Simulation summary

Within PBE, Fe₂NiPtB₄ (Pm) (2/2 superlattice) (remark: doubtful: it includes the strain energy of another functional's geometry) is found to have a heat of formation of -0.20 eV/atom.
Na₂TaNbO₆ (R3) was studied in MACE-MPA-0 (machine-learned potential), where its volume per atom equals 12.4 Å3/atom.
Within PBE+D3(BJ), a freestanding sheet of Bi₂SSe₂ (2L, parallel, top-layer Se over bottom-layer S) is found to have an interlayer binding energy of the bilayer of 0.388 J/m².
A sheet of MoS2 (two layers, turned 180°, S over a hollow) was studied in PBE+D3(BJ), where its VBM depth below vacuum equals 5.43 eV.